Crystal; Symmetry; Method; InSb–AlSb mixing energy (Fm3̄m endmembers as reference) [meV/atom]
ordered Al₀.₅In₀.₅Sb; P4/mmm, tetragonal; PBEsol; 31.45